formula & method & remark & thermodynamic threshold (T = 0 K) [eV] \\
\hline
the gas-phase ion-pair formation e⁻ + SnH2(OMe2) → SnH(OMe2)⁺ + H⁻ + e⁻ & ωB97M-V//ωB97X-D3(BJ) & not checked against measurements & 7.94 \\
reaction BH$_2$(CF$_3$)(g) + e⁻ → BH(CF$_3$)⁺(g) + H(g) + 2e⁻ & B2GP-PLYP-D3(BJ)//ωB97X-D3(BJ) & not checked against measurements & 13.37 \\
gas-phase ion-pair formation e⁻ + GeH(vinyl) → GeH⁺ + C2H3⁻ + e⁻ & B2GP-PLYP-D3(BJ)//ωB97X-D3(BJ) & not checked against measurements & 10.33 \\
gas-phase ion-pair formation e⁻ + SiH2(OEt) → SiH2⁻ + OEt⁺ (rearranged) + e⁻ & r²SCAN-D4//ωB97X-D3(BJ) & not checked against measurements & 8.88 \\
gas-phase dissociative ionization e⁻ + InH(OiPr) → InH⁺ + OiPr + 2 e⁻ & r²SCAN-D4//ωB97X-D3(BJ) & not checked against measurements & 9.86 \\
gas-phase dissociative ionization e⁻ + ZrCl2(OtBu) → ZrCl(OtBu)⁺ + Cl + 2 e⁻ & ωB97M-V//ωB97X-D3(BJ) & not checked against measurements & 11.65 \\
reaction VF$_4$(g) + e⁻ → VF$_3$⁺(g) + F(g) + 2e⁻ & r²SCAN-D4//ωB97X-D3(BJ) & not checked against measurements; a structure keeps a stray imaginary mode & 14.70 \\
polar dissociation of an isolated SiCl$_2$I molecule to SiCl$_2$⁺ and I⁻ by electron impact & r²SCAN-D4//ωB97X-D3(BJ) & not checked against measurements & 8.03 \\